According to r2SCAN+rVV10, ZnCO3(10-14) on top of InBO3(10-14) has a work of interfacial separation of 1.86 J/m^2, a shortest interfacial contact distance of 2.00 Å and an interface dipole potential of 0.0527 eV.
At the r2SCAN+rVV10 level, LiF(100) on top of cubic CdS(100), fit 2 shows a work of interfacial separation of 0.301 J/m^2, a shortest interfacial contact distance of 2.55 Å and an interface dipole potential of -0.861 eV.